| Compound | Symmetry | Method | Result | lab value |
|---|---|---|---|---|
| Hf2NbCN2 | I4mm | r²SCAN | volumetric mass density 11.70 g/cc; average distance from each atom to its closest neighbor 2.230 Å; a-axis lattice constant 3.194 Å; cell length c 13.63 Å; average of the 6 shortest interatomic distances from the Nb site 2.264 Å | - |
| HfTiN2 | I41/amd | r²SCAN | volumetric mass density 9.910 g/cc; average distance from each atom to its closest neighbor 2.187 Å; a-axis lattice constant 4.403 Å; cell length c 8.794 Å; average of the 6 shortest interatomic distances from the Ti site 2.195 Å | - |
| In3Sn2PbSb3 | R3 | r²SCAN | volumetric mass density 7.144 g/cc; average distance from each atom to its closest neighbor 3.016 Å; a-axis lattice constant 7.503 Å; cell length c 16.51 Å; average distance between Sn and its 6 nearest neighbours 3.093 Å; average distance between Pb and its 6 nearest neighbours 3.185 Å | - |
| Zn3S2Se | Immm | PBEsol | volumetric mass density 5.644 g/cc; average distance from each atom to its closest neighbor 2.494 Å; a-axis lattice constant 3.582 Å; b 5.130 Å; cell length c 10.86 Å; average of the 6 shortest interatomic distances from the Zn site 2.554 Å | - |
| A15 Ta3Si | Pm-3n | r²SCAN | volumetric mass density 14.31 g/cc; average distance from each atom to its closest neighbor 2.624 Å; a-axis lattice constant 5.098 Å; average distance between Ta and its 14 nearest neighbours 2.962 Å | Ta3Si (PTi3 type, P42/n): density = 14.11 g/cm³ |
| Pb3HgS4 | P4/mmm | r²SCAN | volumetric mass density 7.773 g/cc; average distance from each atom to its closest neighbor 2.806 Å; a-axis lattice constant 4.183 Å; cell length c 11.60 Å; average of the 6 shortest interatomic distances from the Hg site 2.879 Å | - |
| BaInCu2 | R3m | r²SCAN | volumetric mass density 6.252 g/cc; average distance from each atom to its closest neighbor 2.799 Å; a-axis lattice constant 4.390 Å; cell length c 18.11 Å; average of the 6 shortest interatomic distances from the In site 2.702 Å | - |
| V4NiPd | P2/m | r²SCAN | volumetric mass density 7.902 g/cc; average distance from each atom to its closest neighbor 2.560 Å; average distance between Pd and its 12 nearest neighbours 2.655 Å; average distance between Ni and its 12 nearest neighbours 2.655 Å | - |
| ZrTiAl2 | P4/mmm | r²SCAN | volumetric mass density 4.532 g/cc; average distance from each atom to its closest neighbor 2.914 Å; average distance between Zr and its 12 nearest neighbours 2.924 Å | - |
| Ba2Co2RhAuB4 | C222 | r²SCAN | volumetric mass density 7.403 g/cc; average distance from each atom to its closest neighbor 2.289 Å; a-axis lattice constant 5.288 Å; b 11.81 Å; cell length c 5.286 Å; average of the 4 shortest interatomic distances from the Co site 2.083 Å | - |
| CaBiF5 | C2/c | r²SCAN | volumetric mass density 6.074 g/cc; average distance from each atom to its closest neighbor 2.336 Å; a-axis lattice constant 4.293 Å; b 15.60 Å; cell length c 5.626 Å; angle between the a and c axes of the conventional cell 93.16 ° | - |
| Ba3La | Pm-3m | PBEsol | volumetric mass density 4.768 g/cc; average distance from each atom to its closest neighbor 4.078 Å; a-axis lattice constant 5.768 Å; average of the 12 shortest interatomic distances from the La site 4.078 Å | - |